{"formula": "thermal (plasma-free) ALD of Mo on Mo(111), MoF6 + HCOOH chemistry", "case": "doses: 10 Pa for 2 s then 100 Pa for 10 s, with 5 s purges", "xc": "a mean-field microkinetic model on optB88-vdW//rev-vdW-DF2 (worse than guessing on published processes)", "remark": "this model missed its lab check; saturation is unsure, as dense layers rebuild the surface; no growth of Mo, with solid MoF3 favoured; that may be false, as this functional puts deposition too far uphill", "net growth per cycle (GPC) of Mo at 200 °C [atoms/nm²]": -0.0050}